Computed values

We ran r2SCAN on Sr₄Ca₃Rh₂ (#12) (remark: metallic, and in good metals electrons carry most of the heat) and found that its Pugh's ductility index (B/G) is 2.49, its longitudinal sound velocity vL is 3.12 km s⁻¹, its shear wave velocity is 1.60 km s⁻¹, its average sound velocity is 1.79 km s⁻¹, its Debye temperature (ΘD) is 160 K and its minimum lattice thermal conductivity κ_min is 0.32 W/mK.
We ran r²SCAN+U on La₂NiCoO₆ (#14) and found that its Pugh's ductility index (B/G) is 2.32, its longitudinal sound velocity vL is 6.07 km s⁻¹, its shear wave velocity is 3.17 km s⁻¹, its average sound velocity is 3.55 km s⁻¹, its Debye temperature (ΘD) is 469 K and its minimum lattice thermal conductivity κ_min is 1.4 W/mK.
When HfGaSi (#63) is calculated with r2SCAN (remark: metallic, and in good metals electrons carry most of the heat), the Pugh's ductility index (B/G) is 1.47, the longitudinal sound velocity vL is 5.16 km s⁻¹, the shear wave velocity is 3.08 km s⁻¹, the average sound velocity is 3.41 km s⁻¹, the Debye temperature (ΘD) is 396 K and the minimum lattice thermal conductivity κ_min is 0.96 W/mK.
We ran r2SCAN on LiYbW₂O₈ (#13) and found that its Pugh's ductility index (B/G) is 2.26, its longitudinal sound velocity vL is 4.52 km s⁻¹, its shear wave velocity is 2.39 km s⁻¹, its average sound velocity is 2.67 km s⁻¹, its Debye temperature (ΘD) is 347 K and its minimum lattice thermal conductivity κ_min is 0.99 W/mK.
We ran r²SCAN+rVV10 on Cu₂BeSiTe₄ (#121) and found that its Pugh's ductility index (B/G) is 1.96, its longitudinal sound velocity vL is 4.29 km s⁻¹, its shear wave velocity is 2.36 km s⁻¹, its average sound velocity is 2.63 km s⁻¹, its Debye temperature (ΘD) is 269 K and its minimum lattice thermal conductivity κ_min is 0.59 W/mK.
When La₇Sn₃N₂ (#65) is calculated with r2SCAN (remark: metallic, and in good metals electrons carry most of the heat), the Pugh's ductility index (B/G) is 2.01, the longitudinal sound velocity vL is 3.84 km s⁻¹, the shear wave velocity is 2.10 km s⁻¹, the average sound velocity is 2.34 km s⁻¹, the Debye temperature (ΘD) is 231 K and the minimum lattice thermal conductivity κ_min is 0.49 W/mK.
We ran r2SCAN on HfBe₂ (#191) (remark: metallic, and in good metals electrons carry most of the heat) and found that its Pugh's ductility index (B/G) is 1.19, its longitudinal sound velocity vL is 5.79 km s⁻¹, its shear wave velocity is 3.65 km s⁻¹, its average sound velocity is 4.01 km s⁻¹, its Debye temperature (ΘD) is 507 K and its minimum lattice thermal conductivity κ_min is 1.3 W/mK.
We ran r2SCAN on YScNi₂ (#123) (remark: metallic, and in good metals electrons carry most of the heat) and found that its Pugh's ductility index (B/G) is 2.41, its longitudinal sound velocity vL is 5.10 km s⁻¹, its shear wave velocity is 2.64 km s⁻¹, its average sound velocity is 2.95 km s⁻¹, its Debye temperature (ΘD) is 340 K and its minimum lattice thermal conductivity κ_min is 0.86 W/mK.
When SrPd₂Al₃ (#63) is calculated with r2SCAN (remark: metallic, and in good metals electrons carry most of the heat), the Pugh's ductility index (B/G) is 2.12, the longitudinal sound velocity vL is 5.15 km s⁻¹, the shear wave velocity is 2.77 km s⁻¹, the average sound velocity is 3.09 km s⁻¹, the Debye temperature (ΘD) is 342 K and the minimum lattice thermal conductivity κ_min is 0.82 W/mK.
We ran r2SCAN on CaMgGe (#189) and found that its Pugh's ductility index (B/G) is 1.13, its longitudinal sound velocity vL is 5.82 km s⁻¹, its shear wave velocity is 3.71 km s⁻¹, its average sound velocity is 4.08 km s⁻¹, its Debye temperature (ΘD) is 427 K and its minimum lattice thermal conductivity κ_min is 0.91 W/mK.
When Cu₂Co(AsO₄)₂ (#2) is calculated with r²SCAN+U, the Pugh's ductility index (B/G) is 1.85, the longitudinal sound velocity vL is 4.87 km s⁻¹, the shear wave velocity is 2.73 km s⁻¹, the average sound velocity is 3.04 km s⁻¹, the Debye temperature (ΘD) is 396 K and the minimum lattice thermal conductivity κ_min is 1.1 W/mK.
When SrPdPtIn₅ (#44) is calculated with r2SCAN (remark: metallic, and in good metals electrons carry most of the heat), the Pugh's ductility index (B/G) is 2.23, the longitudinal sound velocity vL is 3.61 km s⁻¹, the shear wave velocity is 1.91 km s⁻¹, the average sound velocity is 2.14 km s⁻¹, the Debye temperature (ΘD) is 222 K and the minimum lattice thermal conductivity κ_min is 0.50 W/mK.